Simulation summary

[r2SCAN] GeSi₃ [No. 115], point defect Nb_Si, an ordered alloy, on the 2g site with 2 Si + 2 Ge neighbours at a mean 2.38 Å: minimum Nb–Si interatomic distance in charge state +1 = 2.46 Å, off-center distance of the Nb dopant, charge state +1 = 0.90 Å, minimum Nb–Si interatomic distance in charge state 0 = 2.47 Å, off-center distance of the Nb dopant, charge state 0 = 0.51 Å, minimum Nb–Si interatomic distance in charge state -1 = 2.51 Å, off-center distance of the Nb dopant, charge state -1 = 0.02 Å